DFT results

Within r²SCAN, Hg1 Na2 Se4 Sn1 (I4̄) is found to have a hole effective mass (harmonic mean over directions) of 0.554 m_0.
Within HSE, a neutral tin-on-germanium antisite defect in Ge4 N8 Si1 Sn1 (F4̄3m) (28-atom host supercell, chemical potentials taken from the elemental phases) (remark: doubtful: it includes the strain energy of another functional's geometry) is found to have a formation energy of 1.10 eV.
Ge2 In1 La2 (P4/mbm) was studied in GGA-PBEsol, where its ΔE_f equals -0.80 eV/atom.
Within GGA-PBEsol, Mn10FeNiCo8 (I4/mmm) is found to have a net spin moment of 1.99 μ_B/atom.
Al1 Co3 Zr2(101̄0) surface (P6₃/mmc) (slab thickness = 13.1 Å) was studied in EAM (force field), where its surface energy equals 2.17 J m⁻².
Within r2SCAN+D3(BJ), S2 Ta1 (R3̄m) is found to have an electronic DOS in a window of about ±0.4 eV centered on the Fermi energy of 0.447 states/eV per atom.
Within GGA-PBEsol, the (010) surface of UTi2O6 (C2/m) (5.6 Å film) is found to have an ionization potential (IP) of 3.65 eV.
F6 Mg1 Mn2(0001) surface (R3̄) (slab thickness = 10.1 Å) was studied in SCAN+rVV10, where its ionization potential (IP) equals 6.46 eV.
Within SevenNet-l3i5 (machine-learned potential), In5 Ni1 Rh4 (P4/mmm) is found to have a V/N of 16.8 Å3/atom.
Within r2SCAN+SOC, ε-W₂C(112̄0) surface (slab thickness = 5.2 Å) is found to have an electronic DOS in a window of about ±0.2 eV centered on the Fermi energy of 0.537 states/eV per atom.
Al1 Ti8(0 0 1) surface (I4/mmm) (slab thickness = 5.9 Å) was studied in HSE03, where its E_vac − E_F equals 3.81 eV.
Within r²SCAN, a neutral Mg vacancy (site 4 of 4) in Mg4Pt5Sn6 (Cm) (45-atom cell) is found to have an electronic DOS in a window of about ±0.4 eV centered on the Fermi energy of 0.396 states/eV per atom.
A niobium-on-molybdenum substitution (site 1 of 3) in Mo3 N4 Ti5 (Pmm2) (substitution level 1/6) was studied in r²SCAN, where its ΔE_sub equals -0.79 eV.
Within GGA-PBEsol, O4 Ti1 W1 (I4₁md) (remark: without LO-TO splitting) is found to have a highest phonon wavenumber at q = 0 (without LO–TO splitting) of 724 cm^-1.
Within r²SCAN, Ge4 Hf4 Ni1(1 1 0) surface (C2/m) (slab thickness = 13.8 Å) is found to have an electronic DOS in a window of about ±0.2 eV centered on the Fermi energy of 0.570 states/eV per atom.
As1 Ca2 Mg1 Sb1 (Cmc2₁) was studied in HSE, where its lattice parameter a equals 4.412 Å, its lattice parameter b equals 16.55 Å, its lattice parameter c equals 7.678 Å, its crystal density equals 3.567 g cm⁻³, its avg. NN distance r_NN equals 2.822 Å and its separation of the closest pair of atoms equals 2.631 Å.
A tungsten-on-titanium substitution (site 3 of 3) in Pd1 Ti5 (Cmmm) (dopant: W, 10%) was studied in HSE, where its electronic DOS in a window of about ±0.4 eV centered on the Fermi energy equals 0.654 states/eV per atom.
Within vdW-DF3-opt1, Au4 Cu2 Zn3 (C2/m) is found to have a ΔE_f of -0.14 eV/atom.
Within PET-OMAD-S (machine-learned potential), Ge3 Mg4 N8 Sn1 (P1) is found to have a ΔE_f of -0.64 eV/atom.
K1 Li2 O4 V1 (I4̄2m) was studied in LAK, where its theoretical energy band gap equals 4.41 eV.
Within r²SCAN, a neutral P vacancy in MoCoP (Pnma) (24-atom cell, from the pure elements) is found to have a formation energy of 3.50 eV.
Al1 Cr2 Mn3 (P4/mmm) was studied in r²SCAN, where its V/N equals 11.2 Å3/atom.
Ir4 Sc3 Ti1(1 1 0) surface (P4/mmm) (slab thickness = 10.9 Å) was studied in HISS, where its electronic DOS in a window of about ±0.2 eV centered on the Fermi energy equals 0.455 states/eV per atom.
Au3 Nb2(1 1 0) surface (I4/mmm) (slab thickness = 4.1 Å) was studied in HSEsol (remark: doubtful: it includes the strain energy of another functional's geometry), where its surface energy equals 1.90 J m⁻².